Calculated properties

| formula | space group | method | remark | alloy formation enthalpy from the P63/mmc parent compounds SrTe and PbTe [meV/atom] |
|---|---|---|---|---|
| trigonal SrPb₅Te₆ | P3̄1m | vdW-DF3-opt1 | doubtful: it includes the strain energy of another functional's geometry | 1.199 |